Simulation summary

PBEsol + Kubo-Greenwood gives a-YSi (melt-quenched, atoms at rest) (remark: the same calculation in r2SCAN missed its lab check on glasses; a learned potential made the glass) a residual resistivity of 270 μΩ cm. PBEsol + Kubo-Greenwood gives a-W$_{80}$O$_{20}$ (melt-quenched, atoms at rest) (remark: the same calculation in r2SCAN missed its lab check on glasses; a learned potential made the glass) a residual resistivity of 165 μΩ cm. PBEsol + Kubo-Greenwood predicts that zirconium atoms randomly occupying aluminum lattice sites in ZrAl (Cmcm, No. 63) (6.2 per 100 lattice sites, or 12% of the Al sites, atoms at rest, averaged over directions) (remark: not checked against measurements) has a residual resistivity of 132 μΩ cm and a residual resistivity per defect concentration of 21 μΩ cm per % of sites. r2SCAN + Kubo-Greenwood on PBEsol geometries predicts that carbon atoms randomly occupying silicon lattice sites in TiSi$_2$ (Fddd, No. 70) (2.9 per 100 lattice sites, or 4% of the Si sites, atoms at rest, averaged over directions) (remark: not checked against measurements) has a residual resistivity of 30.3 μΩ cm and a residual resistivity per defect concentration of 11 μΩ cm per % of sites. LDA + Kubo-Greenwood on PBEsol geometries gives phosphorus atoms randomly occupying molybdenum lattice sites in Mo (Im-3m, No. 229) (6.0 per 100 lattice sites, atoms at rest, averaged over directions) (remark: not checked against measurements) a residual resistivity of 43.8 μΩ cm and a residual resistivity per defect concentration of 7.3 μΩ cm per % of sites. LDA + Kubo-Greenwood on PBEsol geometries predicts that a random distribution of nitrogen vacancies in ZrN (Fm-3m, No. 225) (2.9 per 100 lattice sites, or 6% of the N sites, atoms at rest, averaged over directions) (remark: not checked against measurements) has a residual resistivity of 32.0 μΩ cm and a residual resistivity per defect concentration of 11 μΩ cm per % of sites. LDA + Kubo-Greenwood on PBEsol geometries gives O atoms randomly occupying interstitial sites in RuAl (Pm-3m, No. 221) (11.8 per 100 lattice sites, atoms at rest, averaged over directions) (remark: not checked against measurements; over 15% unsure, as the sampled cells differ) a residual resistivity of 157 μΩ cm and a residual resistivity per defect concentration of 13 μΩ cm per % of sites. r2SCAN + Kubo-Greenwood on PBEsol geometries gives a random distribution of silicon vacancies in CoSi$_2$ (Fm-3m, No. 225) (5.8 per 100 lattice sites, or 9% of the Si sites, atoms at rest, averaged over directions) (remark: not checked against measurements) a residual resistivity of 117 μΩ cm and a residual resistivity per defect concentration of 20 μΩ cm per % of sites. LDA + Kubo-Greenwood on PBEsol geometries gives phosphorus atoms randomly occupying silicon lattice sites in MoSi$_2$ (I4/mmm, No. 139) (5.8 per 100 lattice sites, or 9% of the Si sites, atoms at rest, averaged over directions) (remark: not checked against measurements; over 15% unsure, as the sampled cells differ; the extrapolation to zero broadening is over 20% unsure; the host has few or slow carriers, so it may be off severalfold) a residual resistivity of 38.1 μΩ cm and a residual resistivity per defect concentration of 6.5 μΩ cm per % of sites. r2SCAN + Kubo-Greenwood on PBEsol geometries predicts that hydrogen atoms randomly occupying nitrogen lattice sites in Mo$_2$N (I4$_1$/amd, No. 141) (6.2 per 100 lattice sites, or 19% of the N sites, atoms at rest, averaged over directions) (remark: not checked against measurements; the perfect host distorts too; even the perfect host changes shape in PBEsol, so it may not keep this structure) has a residual resistivity of 57.5 μΩ cm and a residual resistivity per defect concentration of 9.2 μΩ cm per % of sites. LDA + Kubo-Greenwood on PBEsol geometries predicts that silicon atoms randomly occupying titanium lattice sites in TiN (Fm-3m, No. 225) (12.0 per 100 lattice sites, or 24% of the Ti sites, atoms at rest, averaged over directions) (remark: not checked against measurements) has a residual resistivity of 113 μΩ cm and a residual resistivity per defect concentration of 9.4 μΩ cm per % of sites. PBEsol + Kubo-Greenwood gives phosphorus atoms randomly occupying aluminum lattice sites in Al (Fm-3m, No. 225) (12.0 per 100 lattice sites, atoms at rest, averaged over directions) (remark: not checked against measurements) a residual resistivity of 26.1 μΩ cm and a residual resistivity per defect concentration of 2.2 μΩ cm per % of sites. LDA + Kubo-Greenwood on PBEsol geometries gives randomly placed Zr vacancies in Al3Zr (I4/mmm) (D023 structure, 12.0 per 100 lattice sites, or 48% of the Zr sites, atoms at rest, averaged over directions) (remark: not checked against measurements; a cell changed shape, which a film might not allow) a residual resistivity of 139 μΩ cm and a residual resistivity per defect concentration of 12 μΩ cm per % of sites. LDA + Kubo-Greenwood on PBEsol geometries predicts that aluminum atoms randomly occupying calcium lattice sites in Al$_4$Ca (I4/mmm, No. 139) (6.0 per 100 lattice sites, or 30% of the Ca sites, atoms at rest, averaged over directions) (remark: not checked against measurements; the lattice partly rebuilt itself on relaxing; a cell changed shape, which a film might not allow) has a residual resistivity of 59.3 μΩ cm and a residual resistivity per defect concentration of 9.9 μΩ cm per % of sites. LDA + Kubo-Greenwood on PBEsol geometries predicts that silicon atoms randomly occupying rhodium lattice sites in RhSi (P2$_1$3, No. 198) (6.2 per 100 lattice sites, or 12% of the Rh sites, atoms at rest, averaged over directions) (remark: not checked against measurements; may be somewhat high, as the method gives the perfect crystal a resistivity too; the host has few or slow carriers, so it may be off severalfold; the lattice partly rebuilt itself on relaxing; a cell changed shape, which a film might not allow; not fully relaxed) has a residual resistivity of 280 μΩ cm and a residual resistivity per defect concentration of 45 μΩ cm per % of sites. LDA + Kubo-Greenwood on PBEsol geometries predicts that randomly placed Si atoms on Zr sites in ZrSi (Cmcm) (6.2 per 100 lattice sites, or 12% of the Zr sites, atoms at rest, averaged over directions) (remark: not checked against measurements; many defects may have changed form on relaxing; not fully relaxed) has a residual resistivity of 147 μΩ cm and a residual resistivity per defect concentration of 24 μΩ cm per % of sites. r2SCAN + Kubo-Greenwood on PBEsol geometries gives silicon atoms randomly occupying cobalt lattice sites in CoSi (P2$_1$3, No. 198) (12.0 per 100 lattice sites, or 24% of the Co sites, atoms at rest, averaged over directions) (remark: not checked against measurements; the lattice partly rebuilt itself on relaxing; a cell changed shape, which a film might not allow; not fully relaxed) a residual resistivity of 273 μΩ cm and a residual resistivity per defect concentration of 23 μΩ cm per % of sites. r2SCAN + Kubo-Greenwood on PBEsol geometries gives a-HfAl (melt-quenched, atoms at rest) (remark: this method missed its lab check on glasses; a learned potential made the glass) a residual resistivity of 199 μΩ cm. LDA + Kubo-Greenwood on PBEsol geometries gives a random distribution of iridium vacancies in IrSi (Pnma, No. 62) (3.0 per 100 lattice sites, or 6% of the Ir sites, atoms at rest, averaged over directions) (remark: not checked against measurements; part may come from the host's own distortion) a residual resistivity of 124 μΩ cm and a residual resistivity per defect concentration of 41 μΩ cm per % of sites. LDA + Kubo-Greenwood on PBEsol geometries predicts that amorphous Rh80C20 (melt-quenched, atoms at rest) (remark: the same calculation in r2SCAN missed its lab check on glasses; some light atoms bonded to each other; not fully relaxed; a learned potential made the glass) has a residual resistivity of 84.3 μΩ cm. LDA + Kubo-Greenwood on PBEsol geometries predicts that silicon atoms randomly occupying copper lattice sites in Cu (Fm-3m, No. 225) (2.9 per 100 lattice sites, atoms at rest, averaged over directions) (remark: not checked against measurements) has a residual resistivity of 7.5 μΩ cm and a residual resistivity per defect concentration of 2.6 μΩ cm per % of sites. LDA + Kubo-Greenwood on PBEsol geometries gives C atoms randomly occupying interstitial sites in NiAl (Pm-3m, No. 221) (2.8 per 100 lattice sites, begun on the site that a DFT search chose, atoms at rest, averaged over directions) (remark: not checked against measurements; the interstitials may not be on their most stable site; another site could change it twofold or more; many interstitials left their starting site) a residual resistivity of 28.2 μΩ cm and a residual resistivity per defect concentration of 10 μΩ cm per % of sites. LDA + Kubo-Greenwood on PBEsol geometries predicts that germanium atoms randomly occupying silicon lattice sites in NiSi$_2$ (Fm-3m, No. 225) (12.1 per 100 lattice sites, or 18% of the Si sites, atoms at rest, averaged over directions) (remark: not checked against measurements; the extrapolation to zero broadening is over 20% unsure) has a residual resistivity of 10.2 μΩ cm and a residual resistivity per defect concentration of 0.84 μΩ cm per % of sites. LDA + Kubo-Greenwood on PBEsol geometries predicts that aluminum atoms randomly occupying niobium lattice sites in Al$_3$Nb (I4/mmm, No. 139) (D022 structure, 3.1 per 100 lattice sites, or 12% of the Nb sites, atoms at rest, averaged over directions) (remark: not checked against measurements; may be somewhat high, as the method gives the perfect crystal a resistivity too; the host has few or slow carriers, so it may be off severalfold) has a residual resistivity of 282 μΩ cm and a residual resistivity per defect concentration of 90 μΩ cm per % of sites. r2SCAN + Kubo-Greenwood on PBEsol geometries gives a random distribution of tantalum vacancies in Ta$_2$N (P-3m1, No. 164) (12.1 per 100 lattice sites, or 18% of the Ta sites, atoms at rest, averaged over directions) (remark: not checked against measurements) a residual resistivity of 232 μΩ cm and a residual resistivity per defect concentration of 19 μΩ cm per % of sites. LDA + Kubo-Greenwood on PBEsol geometries gives chlorine atoms randomly occupying nitrogen lattice sites in HfN (Fm-3m, No. 225) (12.0 per 100 lattice sites, or 24% of the N sites, atoms at rest, averaged over directions) (remark: not checked against measurements; over 15% unsure, as the sampled cells differ; the lattice partly rebuilt itself on relaxing; a cell changed shape, which a film might not allow; not fully relaxed) a residual resistivity of 103 μΩ cm and a residual resistivity per defect concentration of 8.6 μΩ cm per % of sites. r2SCAN + Kubo-Greenwood on PBEsol geometries gives a-Ru$_{80}$P$_{20}$ (melt-quenched, atoms at rest) (remark: this method missed its lab check on glasses; a learned potential made the glass) a residual resistivity of 129 μΩ cm. r2SCAN + Kubo-Greenwood on PBEsol geometries predicts that C atoms randomly occupying interstitial sites in Rh (Fm-3m, No. 225) (12.0 per 100 lattice sites, atoms at rest, averaged over directions) (remark: not checked against measurements) has a residual resistivity of 18.0 μΩ cm and a residual resistivity per defect concentration of 1.5 μΩ cm per % of sites. r2SCAN + Kubo-Greenwood on PBEsol geometries predicts that C atoms randomly occupying interstitial sites in NiSi (Pnma, No. 62) (3.1 per 100 lattice sites, begun on the site that a learned potential chose, atoms at rest, averaged over directions) (remark: not checked against measurements; the interstitials may not be on their most stable site; another site could change it twofold or more; many defects may have changed form on relaxing) has a residual resistivity of 82.5 μΩ cm and a residual resistivity per defect concentration of 26 μΩ cm per % of sites. PBEsol + Kubo-Greenwood gives amorphous Ir35Al65 (melt-quenched, atoms at rest) (remark: the same calculation in r2SCAN missed its lab check on glasses; a learned potential made the glass) a residual resistivity of 226 μΩ cm. r2SCAN + Kubo-Greenwood on PBEsol geometries predicts that a random distribution of titanium vacancies in TiSi (Pnma, No. 62) (12.0 per 100 lattice sites, or 24% of the Ti sites, atoms at rest, averaged over directions) (remark: not checked against measurements; may be somewhat high, as the method gives the perfect crystal a resistivity too; the host has few or slow carriers, so it may be off severalfold) has a residual resistivity of 206 μΩ cm and a residual resistivity per defect concentration of 17 μΩ cm per % of sites. LDA + Kubo-Greenwood on PBEsol geometries gives O atoms randomly occupying interstitial sites in Ni$_2$Si (Pnma, No. 62) (6.2 per 100 lattice sites, atoms at rest, averaged over directions) (remark: not checked against measurements) a residual resistivity of 126 μΩ cm and a residual resistivity per defect concentration of 20 μΩ cm per % of sites.